Calculated properties

With DFT (r2SCAN), we obtain for Al3Ga2Sr3 (P6_3/mmc, hexagonal) an absorptive part of the interband relative permittivity at 3 eV of 12 and an absorptive part of the interband relative permittivity at 5 eV of 5.9.

With DFT (r2SCAN), we obtain for AsMnPd2 (Fm-3m, cubic) an absorptive part of the interband relative permittivity at 0.5 eV of 27, an absorptive part of the interband relative permittivity at 0.75 eV of 25, an absorptive part of the interband relative permittivity at 1 eV of 19, an absorptive part of the interband relative permittivity at 1.25 eV of 15, an absorptive part of the interband relative permittivity at 1.5 eV of 15 and an absorptive part of the interband relative permittivity at 2 eV of 17.